Calculations on CuFeBr<sub>2</sub>I<sub>2</sub> (P1) (+2% (010) biaxial strain) with r2SCAN+rVV10 (remark: doubtful: it relaxed to a cell whose proportions differ from the given one's by over 8%) yield a hole effective mass (harmonic mean over directions) of 1.496 m0, a largest atomic spin magnetic moment of 3.720 μB, a ΔE vs. the undeformed cell of 2.103 meV per atom and a mean biaxial stress (tension positive) of 0.521 GPa.
Calculations on C<sub>9</sub>Fe<sub>3</sub>O<sub>9</sub>Te<sub>2</sub> (P-1) (P = 1.5 GPa) with rMS-RPBEl (remark: doubtful) yield a hole effective mass (harmonic mean over directions) of 5.319 m0.
With TM, we obtain for 2H-WTe<sub>2</sub> (P6<sub>3</sub>/mmc) (P = 4 GPa) (remark: doubtful) a hole effective mass (harmonic mean over directions) of 1.148 m0.
With DFT (r2SCAN), we obtain for Mg<sub>2</sub>YSbO<sub>6</sub> (R3) (remark: doubtful) a hole effective mass (harmonic mean over directions) of 3.749 m0.
With rev-vdW-DF2, we obtain for SiI<sub>3</sub> (R-3) a hole effective mass (harmonic mean over directions) of 1.256 m0, a Hill-averaged shear modulus G<sub>H</sub> of 5.65 GPa, an aggregate Young's modulus Y (VRH) of 13.88 GPa, a second-order elastic constant C<sub>11</sub> of 19.29 GPa and a second-order elastic constant C<sub>12</sub> of 4.93 GPa.
Calculations on KTaO<sub>3</sub> (Cmmm) with DFT (LDA) yield a hole effective mass (harmonic mean over directions) of 2.108 m0.
Calculations on Ruddlesden-Popper Sr2SnO4 (I4/mmm) (at 3 GPa) with LAK yield a hole effective mass (harmonic mean over directions) of 1.396 m0.
With GAM, we obtain for AgGaOS (P21/c) a hole effective mass (harmonic mean over directions) of 1.262 m0 and a median ħω of optical transitions of 5.792 eV.
With vdW-DF-C09, we obtain for NaAlSiS<sub>4</sub> (I-4) a hole effective mass (harmonic mean over directions) of 1.469 m0.
Calculations on Ga<sub>2</sub>Te<sub>3</sub> (I4<sub>1</sub>md) (fixed Al<sub>2</sub>Te<sub>3</sub> cell) with DFT (r2SCAN) yield a hole effective mass (harmonic mean over directions) of 0.350 m0. As measured, unstrained Ga2Te3 (α, cubic, F-43m) has a hole mass of 0.23 m_e.
With DFT (r2SCAN), we obtain for Tl<sub>2</sub>CaMn<sub>2</sub>Te<sub>4</sub> (C2/m) (remark: doubtful) a hole effective mass (harmonic mean over directions) of 0.522 m0.
With TASK, we obtain for Kr (P6<sub>3</sub>/mmc) (P = 0.5 GPa) a hole effective mass (harmonic mean over directions) of 2.796 m0.
With r2SCAN+D3(BJ), we obtain for Ba2In2O5 (Ima2) (+2% uniaxial strain along [010], other dimensions held) (remark: doubtful) a hole effective mass (harmonic mean over directions) of 0.762 m0.
Calculations on SbGaO3 (Pnma) (on the lattice of SbInO3) with DFT (PBEsol) (remark: doubtful) yield a hole effective mass (harmonic mean over directions) of 1.236 m0.
With rSCAN, we obtain for Al<sub>4</sub>PAs<sub>3</sub> (Amm2) (fixed Ga<sub>4</sub>PAs<sub>3</sub> cell) a hole effective mass (harmonic mean over directions) of 0.285 m0.
With DFT (LDA), we obtain for WAlO4 (C2/m) (+1% biaxial strain in the (100) plane) (remark: doubtful) a hole effective mass (harmonic mean over directions) of 6.809 m0.
With DFT (PBEsol), we obtain for Mg<sub>2</sub>GeO<sub>4</sub> (C2/m) (remark: doubtful) a hole effective mass (harmonic mean over directions) of 3.578 m0.
Calculations on LuScGe2O7 (C2) with DFT (LDA) yield a hole effective mass (harmonic mean over directions) of 2.359 m0.
Calculations on Sc<sub>2</sub>In<sub>2</sub>BN<sub>5</sub> (R3m) (P = 20 GPa) with DFT (PBEsol) yield a hole effective mass (harmonic mean over directions) of 0.807 m0.
With DFT (PBEsol), we obtain for Al4SbAs3 (Amm2) a hole effective mass (harmonic mean over directions) of 0.221 m0, a Hill-averaged shear modulus G<sub>H</sub> of 35.90 GPa, an aggregate Young's modulus Y (VRH) of 91.18 GPa, a Poisson's ratio (Voigt–Reuss–Hill average) of 0.270 and a calculated Vickers hardness (empirical relation) of 5.422 GPa.
With DFT (r2SCAN), we obtain for KVSe<sub>2</sub>O<sub>8</sub> (C2/m) (remark: doubtful) a hole effective mass (harmonic mean over directions) of 4.048 m0.
With r2SCAN+D4, we obtain for Be2Zn3Se5 (R3m) a hole effective mass (harmonic mean over directions) of 0.380 m0.
Calculations on C<sub>32</sub>H<sub>30</sub>O<sub>8</sub>S<sub>2</sub> (P-1) (P = 2 GPa) with rev-vdW-DF2 (remark: doubtful) yield a hole effective mass (harmonic mean over directions) of 6.057 m0.
Calculations on Na2PdF3Cl (Amm2) with TASK (remark: doubtful) yield a hole effective mass (harmonic mean over directions) of 1.178 m0.